Computed values

Calculations on a C atom (bonded to H and 2 C; one of 4 alike) of intact adsorbed RuCp2 on bare C54-TiSi2(001) (coverage 0.64 per nm²) with r2SCAN ΔSCF on r2SCAN+rVV10 geometries (remark: its lab check passed, but had no case like this; the thin slab distorts; the surface is metastable, as it has a lower form; partly dissociated, with a bond stretched by over 18%; a charge-transfer final state, so the main line may lie higher) yield a C 1s core-level binding energy (CLBE, Fermi-level reference, aligned to one measured peak) of 284.17 eV.

Calculations on gaseous RuCl(NH2) (name: amidochlororuthenium) with ωB97M-V//ωB97X-D3(BJ) (remark: spin-contaminated) yield an energy change on structural relaxation of the cation after vertical ionization of -0.40 eV.

Calculations on the gas-phase ion-pair formation e⁻ + TiCl(NMe2) → Ti(NMe2)⁺ + Cl⁻ + e⁻ with ωB97M-V//ωB97X-D3(BJ) (remark: not checked against measurements) yield a thermochemical onset at 0 K of 7.37 eV.

Calculations on Ti(i) migration in ZB GaAs (path: the lowest for long-range travel, charge +2) with DFT-HSE06 (remark: the same calculation in r2SCAN missed its lab check) yield a pressure derivative of the migration barrier, dE_m/dP of 10.3 Å^3, a lowest slope of migration energy vs. tensile biaxial strain in the (001) plane among hop orientations of -65 meV/%, a maximum ∂E_m/∂ε_biax over orientations, (001) plane, tensile strain positive of -47 meV/%, a minimum strain derivative of the migration barrier over orientations, uniaxial stress along [110] (tensile strain positive) of -43 meV/% and a max. dE_m/dε over orientations (uniaxial stress ∥ [110], tensile ε > 0) of -12 meV/%.

With r2SCAN+rVV10, we obtain for a free-standing (201) slab of antipolar orthorhombic (Pbca) ZrO2 with 8 cation layers (hkl relative to a 10.1 Å × 5.3 Å × 5.1 Å cell, unpassivated) (remark: this method missed its lab check) a (d_1,2 − d_bulk)/d_bulk for cation planes numbered from the surface (mean over both sides of the slab) of -4.8 %, a (d_2,3 − d_bulk)/d_bulk for cation planes numbered from the surface (mean over both sides of the slab) of -0.6 %, a (d_3,4 − d_bulk)/d_bulk for cation planes numbered from the surface (mean over both sides of the slab) of 0.2 % and a (d_4,5 − d_bulk)/d_bulk for cation planes numbered from the surface (mean over both sides of the slab) of -1.3 %.

With RPBE, we obtain for a single Ag adatom on W(110) (remark: the same calculation in r2SCAN+rVV10 missed its lab check on metal adatoms) an adsorption energy relative to the free atom (negative = bound) of -2.321 eV.

With B2GP-PLYP-D3(BJ)//ωB97X-D3(BJ), we obtain for the gas-phase dissociative electron attachment e⁻ + AlMe2(CF3) → AlMe2⁻ + CF3 (remark: not checked against measurements) a thermochemical onset at 0 K of 2.68 eV.

With transition-state theory on r2SCAN+rVV10, we obtain for the reaction C5H4N* + H2 → pyridine + H* at a full inhibitor layer of pyridine (bound by pyridine → C5H4N* + ½ H2; 4.5 per nm²) on bare TiN(100) (1.78 nm² cell, gas at 10 Pa) (remark: this method missed its lab check on layers' densities and losses) a log10 of the first-order rate constant for desorption of the gaseous product in s⁻¹ at 250 °C of 6.2 and a lg of the reactive collision probability at the surface at 250 °C of -7.3.

With r2SCAN+rVV10, we obtain for a 5-layer stack of BN in Ab Ca Ac Cb Bc stacking (sites lettered from the bottom, anions in capitals) (remark: not checked against measurements) a difference in mean electrostatic potential at the atomic sites (layer 2 minus layer 1, counted from the bottom) of -91.1 mV, a Δn_e transferred upwards from layer 1 to layer 2 of 2.97 ×10¹² cm⁻², a difference in mean electrostatic potential at the atomic sites (layer 3 minus layer 2, counted from the bottom) of 1.9 mV, a Δn_e transferred upwards from layer 2 to layer 3 of -0.01 ×10¹² cm⁻², a difference in mean electrostatic potential at the atomic sites (layer 4 minus layer 3, counted from the bottom) of 118.7 mV and a Δn_e transferred upwards from layer 3 to layer 4 of -3.25 ×10¹² cm⁻².

Calculations on an O atom (bonded to 2 In and 2 Zn; to 1 In and 3 Zn without the defect; 1.76 Å from the defect) at an O vacancy (charge +2; the missing O was bonded to 2 In and 2 Zn; nearest metals In at 2.0 Å, Zn at 2.3 Å, Zn at 2.3 Å, In at 3.0 Å and Zn at 3.4 Å) in amorphous oxide with a metal composition of In:Ga:Zn = 3:1:1 with DFT-r2SCAN (remark: such values missed their lab check; a learned potential made the glass; includes a lasting rearrangement of the glass) yield a NQCC C_Q for ¹⁷O of 0.65 MHz and an asymmetry parameter of the nuclear quadrupole interaction of 0.69.

With DFT-r2SCAN, we obtain for a nearest-neighbor F(i)–Sn(Ga) pair in monoclinic ZnGaInO4 (P2/m) (cation-ordered supercell, global-minimum configuration found per charge state) (remark: the supercell may bias an open shell's anisotropy; not checked against measurements) a lowest principal value of the force dipole tensor at defect charge q = +1, Fermi level at the top of the valence band (positive when it dilates the crystal) of 18.9 eV, a P_2 (principal elastic dipole components ordered P_1 ≤ P_2 ≤ P_3, positive = expansive), q = +1, E_F = E_VBM of 20.2 eV and a largest principal elastic dipole component, q = +1, Fermi level referenced to and set at the VBM (positive sign for lattice dilation) of 23.1 eV.

With ωB97X-D3(BJ), we obtain for gaseous PHF⁻ (singlet, anion of: fluorohydridophosphorus) a harm. freq. (mode 1/3, ascending) of 645 cm^-1, a harm. freq. (mode 2/3, ascending) of 914 cm^-1 and a harm. freq. (mode 3/3, ascending) of 2287 cm^-1.

Calculations on an O atom (bonded to 4 Ga; 2.47 Å from the defect) at an O vacancy holding one H (charge -1; as H on metal; the missing O was bonded to 3 Ga; nearest metals Ga at 1.3 Å, Ga at 1.6 Å, Ga at 2.6 Å, Ga at 3.5 Å and Ga at 3.5 Å) in glassy Ga2O3 with HSE06 on r2SCAN geometries (remark: such values missed their lab check; a learned potential made the glass; metals trap two of the electrons, and in HSE06 such forms are almost never as stable as charge +1) yield a NQCC C_Q for ¹⁷O of -1.82 MHz.

With ωB97M(2)//PBE0-D3(BJ), we obtain for the gas-phase reaction Rh(iPr-amd)(chd) + H2 → RhH(chd) + HiPr-amd (chd: 1,3-cyclohexadiene, iPr-amd: N,N'-diisopropylacetamidinato) (remark: not checked against measurements) a molar enthalpy of reaction, Δ_rH_m, at 298 K of 170.9 kJ/mol.

With ωB97M-V/C-PCM//B3LYP-D4, we obtain for the hydrolysis by H2O(l) of the Si–N linkage in hydrogen-rich nitride or polysilazane modeled as the SiH(NH2)2-NHSiH3 cluster (3 additional explicit water molecules, pure water, associative mechanism) (remark: this method missed its lab check; in ωB97M-V/SMD it lies below a neighboring minimum, so is no barrier from that side) a Gibbs free energy of TS3 (H transfer) relative to the separated reactants at 25 °C of 27.4 kJ/mol.

With harmonic transition-state theory on optB88-vdW//rev-vdW-DF2, we obtain for the reaction Ni(tmeda)Cl2* → Ni(CH3N(CH3)CH2CHN(CH3)CH3)Cl2* + H* on Al/Ni-terminated NiAl(110) (tmeda: tetramethylethylenediamine) (remark: the same calculation in rev-vdW-DF2 missed its lab check on barriers) a 200 °C forward rate constant, log10(k/s⁻¹) of -8.8, a 300 °C forward rate constant, log10(k/s⁻¹) of -4.9, a 400 °C forward rate constant, log10(k/s⁻¹) of -2.2, a log₁₀(k_−1/s⁻¹), reverse step, per site with θ = 1 for each reacting adsorbate, T = 300 °C of -9.5 and a log₁₀ of the surface reaction probability per collision from the gas phase at 300 °C of -6.5.

With ωB97M-V//ωB97X-D3(BJ), we obtain for the gas-phase DEA process e⁻ + Sn(CF3) → Sn + CF3⁻ (remark: not checked against measurements; an atom's spin-orbit lowering may be too small) a thermochemical onset at 0 K of 0.53 eV.

Calculations on the solution equilibrium [Ce(H2O)8]^3+ + HO2^- <=> [Ce(HO2)(H2O)6]^2+ + 2 H2O with water as the solvent (ligand, in any protonation state: peroxide) with r2SCAN-D4/SMD//B3LYP-D4 with no outer waters (remark: the same calculation in ωB97M-V/SMD missed its lab check; the method's mean absolute error on like measurements is 8.8 log units; Ce's f orbital was held fixed, which can move it by several kJ/mol) yield a lg K for complex formation at 25 °C of 16.1.

Calculations on gaseous Si(nBu)F2 (name: butyldifluorosilicon) with ωB97M-V//ωB97X-D3(BJ) yield a r_rms (ionized orbital, vertical ionization) of 1.7 Å.

With scalar-relativistic r2SCAN, we obtain for an isolated system of one neutral helium atom and one neutral tantalum atom (lowest-lying electronic state obtained) an excitation energy from the lowest to the next electron configuration found at 2.2 Å of 0.07 eV, an excitation energy from the lowest to the next electron configuration found at 2.4 Å of 0.13 eV, an excitation energy from the lowest to the next electron configuration found at 2.6 Å of 0.13 eV, an excitation energy from the lowest to the next electron configuration found at 2.8 Å of 0.08 eV, an excitation energy from the lowest to the next electron configuration found at 3 Å of 0.05 eV and an excitation energy from the lowest to the next electron configuration found at 3.25 Å of 0.02 eV.

Calculations on rhombohedral NiBr2 (R-3m) with RPBE//rev-vdW-DF2 (remark: not checked against measurements; open d shells are described poorly without a U) yield a heat of formation (from solid Ni and Br₂ gas) of -0.38 eV per atom.

Calculations on a Ge dangling bond back-bonded to three Ge atoms near the GeO2/Ge(001) interface (1.5 Å into the Ge from interface 2, total charge +1, reaction: Ge-H + H in a bond of the channel → bare Ge + H2) with DFT-HSE06 (remark: one path at one site in one model; the reactants have a lower arrangement; not checked against measurements) yield an initial-state energy relative to the isolated neutral dangling bond, gas-phase H2 and a hole at the Ge valence-band maximum of 0.50 eV.

Calculations on the reaction HfCl4 → HfCl3* + Cl* at a full inhibitor layer of butylamine (bound by BuNH2 + OH* → C4H10N* + H2O; 4.2 per nm²) on a-HfO2 slab with 6.7 surface OH per nm² (lateral cell area: 1.19 nm²) with optB88-vdW//r2SCAN+rVV10 (remark: not checked against measurements; one patch of a glass that a learned potential made; other bonds change too) yield an energy change of reaction from isolated reactants to adsorbed products of -2.11 eV.

With DFT (LDA), we obtain for Pca2₁ HfO2 with 12.5% Al on cation sites, compensated by vacancies on 3.12% of O sites ((001) film with ε_xx = ε_yy = 0% in the film plane, one quasirandom Hf28Al4O62 supercell, monodomain, index 1 for the long axis, index 3 for the polarization direction relative to fluorite) (remark: not checked against measurements; a more distorted form of the stress-free polar phase is lower) a piezoelectric charge constant d33,f of a clamped film, perpendicular to the film plane of -5.47 pm/V.